Computed values

According to hybrid DFT (HSE06), nickel at the aluminum position (NiAl) in α-alumina (R-3c) (charge -1, spin 1, about C3 symmetry, nucleus: Ni with 6 O at 1.98 to 2.07 Å, part of the defect and with the most spin) (remark: transition-metal guests' couplings missed their lab check; the orbital term is left out, and may be large) has an axial ⁶¹Ni hyperfine coupling b (A∥ = a + 2b) of 2.42 MHz.
At the hybrid DFT (HSE06) level, nickel at the aluminum position (NiAl) in wurtzite aluminum nitride (P6_3mc) (charge -2, spin 1/2, about Cs symmetry, nucleus: Ni with 4 N at 2.06 to 2.18 Å, part of the defect and with the most spin) (remark: transition-metal guests' couplings missed their lab check; the orbital term is left out, and may be large) shows an axial ⁶¹Ni hyperfine coupling b (A∥ = a + 2b) of -80.1 MHz.
According to DD-PBE0 on HSE06 geometries, nickel at the titanium position (NiTi) in anatase (titanium dioxide) (charge -1, spin 1/2, about D2d symmetry, nucleus: Ni with 6 O at 1.85 to 1.99 Å, part of the defect and with the most spin) (remark: transition-metal guests' couplings missed their lab check; the orbital term is left out, and may be large) has an axial ⁶¹Ni hyperfine coupling b (A∥ = a + 2b) of 75.6 MHz.
At the r²SCAN on HSE06 geometries level, Ni on Si's site in Si2N2O (Cmc21) (charge +1, spin 5/2, about C1 symmetry, nucleus: Ni with 1 O at 1.75 Å and 3 N at 1.85 to 1.89 Å, part of the defect and with the most spin) (remark: transition-metal guests' couplings missed their lab check; the orbital term is left out, and may be large) shows an axial ⁶¹Ni hyperfine coupling b (A∥ = a + 2b) of -3.79 MHz.